Calculated properties

TaAlSrBaO$_{6}$ in No. 129 by r2SCAN meta-GGA => density ρ 7.18 g/cm3, formation energy ΔE$_{cp}$ relative to the most competing phases 4 meV/atom, energy of cohesion 6.58 eV atom⁻¹